Simulation summary

Calculations on neutral antisite sulfur on the vanadium sublattice (S_V) in a sheet of VS2 (V-rich limit, 36-atom supercell) with SevenNet-l3i5 (machine-learned potential) yield an energy of formation of 6.42 eV.

Calculations on antimony substituting for phosphorus (Sb_P) (site 3 of 5) in ordered In0.4Ga0.2Al0.4P (Cm) (1/15 substitution) with LDA (remark: doubtful: it includes the strain energy of another functional's geometry) yield an energy of substitution of 0.67 eV.